Computed values

rev-vdW-DF2//r2SCAN+rVV10 predicts that the WF6/InAs(110) adsorption system with a bare substrate (adsorbed without dissociation, 0.64/nm²) (remark: the same calculation in r2SCAN+rVV10 missed its lab check) has an adsorption energy (negative if bound) of -0.40 eV.
optB88-vdW//rev-vdW-DF2 gives Si2H6 adsorbed on (112)-oriented, Si-terminated tetragonal WSi2 after prior adsorption of 6.4 Br atoms/nm² (lateral cell area: 1.24 nm²) (remark: the same calculation in rev-vdW-DF2 missed its lab check on clean surfaces; the surface itself rearranges; the layer has a lower arrangement that the search missed) an adsorption energy (negative if bound) of -0.47 eV and a change in adsorption energy from the clean surface (positive if weaker) of 0.00 eV.
r2SCAN+rVV10 predicts that InMe3 adsorbed on hydroxylated α-Al2O3(1-102), with 4.1 terminal OH and 4.1 bridging OH per nm² (adsorbed without dissociation, 0.82/nm²) (remark: not checked against measurements) has an adsorption energy (negative if bound) of -1.38 eV.
RPBE//rev-vdW-DF2 gives adsorbed PF3 on RhAl(110) (mixed Al/Rh termination, Al(CH3) precoverage 5.9 nm⁻²) (lateral cell area: 1.01 nm²) (remark: the same calculation in rev-vdW-DF2 missed its lab check on clean surfaces; the layer rearranges into a higher form than its reference, and a lower one may exist) an adsorption energy (negative if bound) of 0.25 eV and a change in adsorption energy from the clean surface (positive if weaker) of 1.45 eV.
rev-vdW-DF2//r2SCAN+rVV10 predicts that BF3 adsorbed on fluorinated β-Ga2O3(010), with 2.9 terminal F and 8.7 bridging F per nm² (coverage 0.73 per nm², intact) (remark: not checked against measurements; the surface is metastable, as it has a lower form) has an adsorption energy (negative if bound) of -0.86 eV.
HSE06-D3//r2SCAN+rVV10 predicts that TaCl5 on anatase TiO2(101) with a fluorinated surface of 5.2 terminal F and 5.2 bridging F per nm² (adsorbed without dissociation, 0.86/nm²) (remark: not checked against measurements) has an adsorption energy (negative if bound) of -0.84 eV.
r2SCAN+rVV10//rev-vdW-DF2 predicts that Al(CH3)3 adsorbed on Al-terminated γ-TiAl(110) precovered with 8.8 CH3 per nm² (lateral cell area: 1.37 nm²) (remark: the same calculation in rev-vdW-DF2 missed its lab check on clean surfaces; the surface itself rearranges; an adsorbed state may be short-lived; it may split as it lands; the layer has a lower arrangement that the search missed; the search may have missed a lower arrangement of the layer; may include a further rebuilding of the surface; the layer is metastable; the slab's lower magnetic state isn't used) has an adsorption energy (negative if bound) of -0.53 eV.
RPBE-D3//r2SCAN+rVV10 gives AlMe2(OiPr) adsorbed on bare monoclinic HfO2(001) (adsorbed without dissociation, 0.95/nm²) (remark: not checked against measurements; counts from the monomer, though the vapour can be largely dimers; the surface is metastable, as it has a lower form; at best metastable, as a reacted form is lower in r2SCAN+rVV10; a bond of the surface opens) an adsorption energy (negative if bound) of -3.40 eV.
optB88-vdW//rev-vdW-DF2 gives cyclo[CH(SiCl3)CHCHCHCH] adsorbed on Si/Ti-terminated C54-TiSi2(131) (axes a < b < c) (remark: the same calculation in rev-vdW-DF2 missed its lab check; some starts fell apart, so it may be short-lived) an adsorption energy (negative if bound) of -1.90 eV and a formation energy (against HCl(g), SiH4(g), CH4(g) and H2(g)) of 1.42 eV.
RPBE//rev-vdW-DF2 predicts that the CH3I/Pt(111) adsorption system (remark: the same calculation in rev-vdW-DF2 missed its lab check) has an adsorption energy (negative if bound) of -0.26 eV and a formation energy (against CH4(g), HI(g) and H2(g)) of 0.48 eV.
rev-vdW-DF2 gives SiH4 adsorbed on Ru/Si-terminated CsCl-type RuSi(110) precovered with 3.1 PF3 per nm² (lateral cell area: 0.97 nm²) (remark: this method missed its lab check on clean surfaces) an adsorption energy (negative if bound) of -1.26 eV.
RPBE-D3//r2SCAN+rVV10 predicts that HNMe2 adsorbed on amorphous Si3N4 with 4.3 F and 4.3 NH per nm² (coverage 0.86 per nm², intact) (remark: not checked against measurements; one small patch, and a learned potential made the glass; the surface is metastable, as it has a lower form) has an adsorption energy (negative if bound) of -1.00 eV.
rev-vdW-DF2 gives SiH2Cl2 adsorbed on Si-terminated Mo3Si(110) precovered with 8.9 Cl per nm² (1.35 nm² cell) (remark: this method missed its lab check on clean surfaces; it may split as it lands) an adsorption energy (negative if bound) of -0.28 eV.
r2SCAN+rVV10 gives O3 adsorbed on Ge(111), with one H on each top Ge atom (coverage 0.80 per nm², intact) (remark: not checked against measurements; at best metastable, as a reacted form is lower in r2SCAN+rVV10) an adsorption energy (negative if bound) of -0.80 eV.
r2SCAN+rVV10 predicts that the NH2/RuO2(110) adsorption system with a bare substrate (adsorbed without dissociation, 0.85/nm²) (remark: this method missed its lab check; the slab's magnetism is unchecked; the slab's magnetism is probably much exaggerated) has an adsorption energy (negative if bound) of -2.57 eV.
optB88-vdW//rev-vdW-DF2 predicts that RhCl3 adsorbed on Rh(111) precovered with 5.0 C2H5 per nm² (1.01 nm² cell) (remark: the same calculation in rev-vdW-DF2 missed its lab check on clean surfaces; an adsorbed state may be short-lived; it may split as it lands) has an adsorption energy (negative if bound) of -3.70 eV and a change in adsorption energy from the clean surface (positive if weaker) of 1.19 eV.
RPBE//rev-vdW-DF2 predicts that Mo(acetylacetonato)3 on (110)-oriented Mo with predeposited O at an areal density of 9.1 atoms/nm² (1.75 nm² cell, acac: acetylacetonate) (remark: the same calculation in rev-vdW-DF2 missed its lab check on clean surfaces) has an adsorption energy (negative if bound) of 0.40 eV and a change in adsorption energy from the clean surface (positive if weaker) of 2.39 eV.
rev-vdW-DF2 predicts that Co(acac)3 adsorbed on Co/Si-terminated CoSi(100) precovered with 5.1 Cl per nm² (1.56 nm² cell, acac: acetylacetonate) (remark: this method missed its lab check on clean surfaces) has an adsorption energy (negative if bound) of -0.69 eV.
r2SCAN+rVV10//rev-vdW-DF2 predicts that CH3CH2I on the (0001) face of ruthenium precovered by N,N′-dimethylacetamidinate at 3.1 per nm² (1.59 nm² cell, Me-amd: N,N'-dimethylacetamidinate) (remark: the same calculation in rev-vdW-DF2 missed its lab check on clean surfaces) has an adsorption energy (negative if bound) of -0.86 eV.
r2SCAN+rVV10//rev-vdW-DF2 gives SiF4 adsorbed on Si-terminated IrSi(011) (axes b < a < c) precovered with 5.1 Cl per nm² (1.57 nm² cell) (remark: the same calculation in rev-vdW-DF2 missed its lab check on clean surfaces) an adsorption energy (negative if bound) of -0.30 eV and a change in adsorption energy from the clean surface (positive if weaker) of 0.03 eV.
optB88-vdW//rev-vdW-DF2 predicts that Cu(Me-amd) adsorbed on Al/Cu-terminated θ-CuAl2(101) (Me-amd: N,N'-dimethylacetamidinate) (remark: the same calculation in rev-vdW-DF2 missed its lab check) has an adsorption energy (negative if bound) of -4.77 eV and a formation energy (against Cu(s), CH4(g), NH3(g) and H2(g)) of 2.62 eV.
RPBE//rev-vdW-DF2 gives SiCl3I adsorbed on Si-terminated Mo5Si3(110) (remark: the same calculation in rev-vdW-DF2 missed its lab check) an adsorption energy (negative if bound) of 0.41 eV and a formation energy (against HCl(g), SiH4(g), HI(g) and H2(g)) of -2.20 eV.
HSE06-D3//r2SCAN+rVV10 gives W(NtBu)2(NMe2)2 adsorbed on a free monolayer of WS2 (adsorbed without dissociation, 0.72/nm²) (remark: not checked against measurements) an adsorption energy (negative if bound) of -1.28 eV.
ωB97M-V//r2SCAN+rVV10 predicts that AlMe2(OiPr) adsorbed on α-cristobalite SiO2(101) with 4.9 F per nm² (adsorbed without dissociation, 0.61/nm²) (remark: not checked against measurements; counts from the monomer, though the vapour can be largely dimers) has an adsorption energy (negative if bound) of -1.39 eV.
rev-vdW-DF2//r2SCAN+rVV10 predicts that N2H4 on the clean wurtzite ZnO(10-10) surface (adsorbed without dissociation, 0.75/nm²) has an adsorption energy (negative if bound) of -1.83 eV.
r2SCAN+rVV10 predicts that MoO2Cl2 adsorbed on the bare (110) facet of Cu (adsorbed without dissociation, 0.93/nm²) (remark: this method missed its lab check; partly dissociated, with a bond stretched by over 18%; at best metastable, as a reacted form is lower in r2SCAN+rVV10) has an adsorption energy (negative if bound) of -2.90 eV.
rev-vdW-DF2 predicts that AlI3 adsorbed on Al/Ni-terminated NiAl(110) precovered with 1.2 iPr-dad per nm² (1.64 nm² cell, iPr-dad: 1,4-diisopropyl-1,4-diazabutadiene) (remark: this method missed its lab check on clean surfaces; an adsorbed state may be short-lived) has an adsorption energy (negative if bound) of -2.37 eV.
ωB97M-V//r2SCAN+rVV10 gives ZnEt2 adsorbed on fluorinated hexagonal La2O3(0001), with 15.0 F per nm² (adsorbed without dissociation, 0.83/nm²) (remark: not checked against measurements; one of several forms of this termination; the surface is metastable, as it has a lower form) an adsorption energy (negative if bound) of -0.75 eV.
ωB97M-V//r2SCAN+rVV10 predicts that EtOH adsorbed on fluorinated monoclinic ZrO2(001), with 7.5 bridging F per nm² (adsorbed without dissociation, 0.93/nm²) (remark: not checked against measurements) has an adsorption energy (negative if bound) of -1.51 eV.
r2SCAN+rVV10//rev-vdW-DF2 gives CF4 adsorbed on Ir(100) (remark: the same calculation in rev-vdW-DF2 missed its lab check) an adsorption energy (negative if bound) of -0.24 eV and a formation energy (against HF(g), CH4(g) and H2(g)) of 2.29 eV.
optB88-vdW//rev-vdW-DF2 predicts that AlCl3 adsorbed on the CH3O-precovered Al-terminated Al3Ta(110) surface (8.6 CH3O/nm²) (lateral cell area: 1.4 nm²) (remark: the same calculation in rev-vdW-DF2 missed its lab check on clean surfaces; the surface itself rearranges; the layer rearranges into a lower form than its reference; it may split as it lands) has an adsorption energy (negative if bound) of -0.67 eV.
r2SCAN+rVV10//rev-vdW-DF2 gives Sc(Me-amd)Cp2 adsorbed on Al/Sc-terminated Al3Sc(111) precovered with 2.5 CH3CH(CH2)CH3 per nm² (2.03 nm² cell, Me-amd: N,N'-dimethylacetamidinate) (remark: the same calculation in rev-vdW-DF2 missed its lab check on clean surfaces) an adsorption energy (negative if bound) of -1.37 eV and a change in adsorption energy from the clean surface (positive if weaker) of -0.08 eV.